Q: What does RPBE on r2SCAN geometries give for vacancy-mediated migration of Fe in Mo₂C [Pbcn, orthorhombic] (on Mo's site, paired with a vacancy of Mo, axes a < c < b)?
A: The magnetic moment of Fe (in the lowest state) is 1.93 μB.